Calculated properties

Crystal	Symmetry	Case	Theory	Theoretical largest gap near EF [eV]	Theoretical HOMO-LUMO gap [eV]
Cd4Zn3S7	Imm2	Se substituting for S (site 1 of 7), 14.3% Se	WC	1.128	1.128